| Formula | Symmetry | Case | Theory | Remark | Result |
|---|---|---|---|---|---|
| tetragonal ordered MgSn0.5Si0.5N2 | I-4 | (001)-plane biaxial strain: -1% | PET-OMAD-S (machine-learned potential) | - | energy difference ΔE with respect to the unstrained lattice 1.073 meV per atom; ⟨σ∥⟩ (tension positive) -1.440 GPa |
| orthorhombic Ru5NiGe3Si3 | Imm2 | +2.4% strain applied along the [010] axis | PBEsol | - | volume per atom 12.9 Å³ per atom |
| orthorhombic Ba2BiNbO6 | Amm2 | - | r2SCAN+rVV10 | - | directional harmonic mean hole mass ⟨1/mh*⟩⁻¹ 0.275 m₀ |
| Li4CoZnIn2 | R3m | -0.8% biaxial strain in the (10-10) plane | PBEsol | - | volume per atom 15.0 Å³ per atom |
| HfGeO4 | I-4m2 | - | PBE+U | - | theoretical minimum direct band gap 2.660 eV |
| CoPt3Ge4 | Pm | - | SevenNet-l3i5 (machine-learned potential) | - | volume per atom 15.9 Å³ per atom |
| monoclinic In5AlSb6 | Cm | -0.75% strain applied along the [010] axis | PBE | - | volume per atom 35.3 Å³ per atom |
| monoclinic TaW3S2Se6 | Pm | -0.75% strain applied along the [001] axis | LDA | - | volume per atom 19.0 Å³ per atom |
| tetragonal Sr3Ti2HfO9 | P4/mmm | - | SevenNet-l3i5 (machine-learned potential) | - | volume per atom 13.0 Å³ per atom |
| trigonal Pd3CuSn4 | P-3m1 | at the lattice parameters of Au3CuSn4 | PBE | without LO-TO splitting | highest optical phonon frequency at Γ 185 1/cm |
| monoclinic PtNi3SiGe3 | Pm | - | PBEsol | - | heat of formation -0.45 eV/atom |
| tetragonal MnFe2PdNi8 | P4mm | - | PBE | - | density of states within about 0.4 eV of the Fermi energy 0.862 states/eV per atom; spin polarisation near the Fermi level -43.23 %; maximum spin magnetic moment on a single atom 3.357 μ_B |
| CsPbBrCl2 perovskite | P4/mmm | +0.75% strain applied along the [001] axis | PBEsol | - | avg. transverse strain εT -0.077 % |
| orthorhombic ordered Sc0.75Al0.25N | Cmmm | (001)-plane biaxial strain: +0.8% | PET-OMAD-S (machine-learned potential) | - | lowest zone-centre optic mode frequency (negative when imaginary) 160.0 1/cm |
| trigonal ordered Mg0.125Zn0.875S0.75Se0.25 | P3m1 | (0001)-plane biaxial strain: +3% | PBEsol+D3(BJ) | - | directional harmonic mean hole mass ⟨1/mh*⟩⁻¹ 0.402 m₀ |
| NbMoN2 | P-3m1 | +2% biaxial strain in the (11-20) plane | PBE | - | volume per atom 10.9 Å³ per atom |